{"formula": "Ir2In2B", "sg": "Immm", "case": "at 3 GPa", "xc": "DFT (LDA)", "cell volume per atom [A^3/atom]": 15.2}
{"formula": "Hf3ZrCN3", "sg": "No. 221", "xc": "DFT (LDA)", "cell volume per atom [A^3/atom]": 11.4}
{"formula": "LaHf2Ga2", "sg": "I4/mmm", "xc": "hybrid DFT (HSE06)", "cell volume per atom [A^3/atom]": 23.6}
{"formula": "InGaSSe2", "sg": "No. 9", "xc": "DFT-PBEsol", "cell volume per atom [A^3/atom]": 30.0}